Formula & Space group & System & experiment & Theory & Remark & Result \\
\hline
high tridymite (SiO$_{2}$) & - & +0.8% uniaxial strain along [0001] & - & PET-OMAD-S (machine-learned potential) & - & minimum optical phonon frequency ω$_{min}$ at the Γ point (imaginary modes negative) -84.32 cm-1 \\
Nb$_{2}$AsP & Imm2, #44 & -2.25% biaxial strain in the (001) plane, other dimensions held & - & LAK & - & DOS near E$_{F}$ (about ±0.2 eV) 0.142 states/eV per atom \\
Hg$_{6}$S$_{2}$SeTe$_{3}$ & Cm, #8 & +2% biaxial strain in the (001) plane & - & DFT (LDA) & - & E$_{strain}$ 4.211 meV/atom; average in-plane stress (σ$_{xx}$ + σ$_{yy}$)/2 (tensile > 0) 1.140 GPa \\
VFeC & P3m1, #156 & at 2 GPa & - & DFT (PBE) & - & magnetic moment per atom 0.4 μB/atom \\
InTlBi$_{2}$ & P3m1, #156 & - & - & DFT (PBEsol) & - & density 7.821 g/cm^3; mean distance to the closest neighbouring atom 2.931 Å; cell length a 4.793 Å; lattice parameter c 7.866 Å; ⟨d$_{NN}$⟩ (Tl site, 4-fold coordination) 2.956 Å \\
Sn$_{2}$GeSi & P3m1, #156 & - & - & RPBE & doubtful & polycrystalline shear modulus in the Voigt-Reuss-Hill approximation 31.30 GPa; aggregate Young's modulus Y (VRH) 76.69 GPa; elastic tensor component C$_{11}$ 93.37 GPa; elastic tensor component C$_{12}$ 26.92 GPa; elastic tensor component C$_{13}$ 17.82 GPa; elastic tensor component C$_{33}$ 106.7 GPa \\
cubic spinel CuRh$_{2}$O$_{4}$ & - & - & - & DFT (PBEsol) & - & cell length a 8.479 Å; density 7.264 g/cm^3; mean distance to the closest neighbouring atom 2.006 Å; shortest bond length from Rh to its first coordination sphere 2.031 Å; longest center-to-vertex distance in the Rh coordination polyhedron 2.031 Å \\
SiSe$_{2}$ & Ibam, #72 & - & SiSe2 (phase not stated): band gap = 2.4 eV & hybrid DFT (HSE06) & - & computed electronic band gap 2.4 eV \\
Sn$_{2}$Ge$_{3}$Si$_{3}$ & Cm, #8 & - & - & MACE-MPA-0 (machine-learned potential) & - & volume per atom 25 Å³ per atom \\
Cs$_{2}$Cr$_{2}$P$_{2}$O$_{7}$ & Imm2, #44 & - & - & PBE+U & - & formation enthalpy -2.1 eV/atom \\
MoTeBr & F$\bar{4}$3m, #216 & - & - & DFT (PBE) & - & density 6.525 g/cm^3; mean distance to the closest neighbouring atom 2.715 Å; cell length a 10.73 Å; ⟨d$_{NN}$⟩ (Te site, 3-fold coordination) 2.630 Å \\
WSSe & - & sheet & - & DFT (PBE) & doubtful & IP 5.8 eV \\
Be$_{3}$ZnO$_{4}$ & Amm2, #38 & +2.25% uniaxial strain along [010] & - & GW (G0W0@PBE) & - & computed min. direct gap 5.831 eV \\
PbSe & - & two-dimensional (2D) nanosheet & - & hybrid DFT (HSE06) & - & IP 4.7 eV \\
Li$_{2}$TaNbO$_{6}$ & R3, #146 & +2.25% biaxial strain in the (0001) plane & - & PET-OMat-S (machine-learned potential) & - & volume per atom 11 Å³ per atom \\
PtNi3Ge4 & Pm & - & - & DFT (PBEsol) & - & volume per atom 14 Å³ per atom \\